We ran DFT (r2SCAN) on H_i near the interface between amorphous SiO2 and β-Ga2O3(-201) (d = 5.9 Å from interface 2 into a-SiO2, bonding: 1 O (q = +1), 1 Si (q = -1)) (remark: one site in one model; includes a wider rearrangement of the stack; not converged with the cell's size; its depth differs with its charge; the same calculation in HSE06 missed its lab check) and found that its effective correlation energy U (charge 0) is -3.31 eV. We ran hybrid DFT (HSE06) on an N vacancy near the interface of Si2N2O on Si(001) (1.4 Å into the amorphous Si2N2O from interface 1, at a site bonded to 3 Si) (remark: one site in one model; includes a wider rearrangement of the stack; this method missed its lab check) and found that its effective correlation energy U (charge 0) is -0.94 eV. We ran HISS on Zn_Al near the a-Al2O3/a-InGa3Zn2O8 interface (layer: amorphous Al2O3, distance from interface 1: 0.7 Å, bonded atoms: 6 O) (remark: one site in one model; involves a charge at which the stack's own anions bond to each other; not converged with the cell's size; the same calculation in HSE06 missed its lab check) and found that its effective correlation energy U (charge 0) is -0.06 eV. When interstitial H near the Si3N4/GaN interfaces on both polar faces (site in GaN, distance to interface 1 = 3.7 Å, GaN(0001) of Ga polarity next to Si3N4, q = +1: bound to 1 N, q = -1: bound to 2 Ga) is calculated with HISS (remark: one site in one model; the H stays a proton, with its electrons on the stack's own atoms; its depth differs with its charge; the same calculation in HSE06 missed its lab check), the effective correlation energy U (charge 0) is -0.88 eV. We ran DFT (r2SCAN) on a Ga vacancy near the interface of pseudomorphic Al0.25Ga0.75N on GaN(0001) (1.0 Å into the GaN from interface 1, the Ga face, (0001), of GaN against Al0.25Ga0.75N, at a site bonded to 4 N) (remark: one site in one model; the defect moves or rebonds away from this site; a broken-symmetry spin state; the same calculation in HSE06 missed its lab check) and found that its effective correlation energy U (charge +2) is -0.48 eV and its effective correlation energy U (charge +1) is 0.18 eV. We ran HISS on an interface-adjacent O vacancy for o-HfO2(100) on a-SiO2 (3.0 Å inside o-HfO2 from interface #2, site with 4 Hf neighbours) (remark: one site in one model; the same calculation in HSE06 missed its lab check) and found that its effective correlation energy U (charge 0) is 1.41 eV and its effective correlation energy U (charge -1) is -0.26 eV. We ran HISS on an O vacancy near the interface of Hf0.5Zr0.5O2/SiO2 on Si(001) (2.7 Å into the amorphous Hf0.5Zr0.5O2 from interface 2, the first interface of SiO2 with Hf0.5Zr0.5O2, at a site bonded to 1 Hf + 2 Zr) (remark: one site in one model; includes a wider rearrangement of the stack; not converged with the cell's size; a lower structure may be missing; the same calculation in HSE06 missed its lab check) and found that its effective correlation energy U (charge +1) is -0.04 eV. When interstitial oxygen near the interface between Si4O5N2 and Si(001) (site in a-Si4O5N2 at 0.1 Å from interface no. 1, coordinated by 2 Si in the 0 state and by 2 Si in the -2 state) is calculated with TASK (remark: one site in one model; its rebonding leaves an atom further out short of a bond; the same calculation in HSE06 missed its lab check), the effective correlation energy U (charge -1) is -3.51 eV.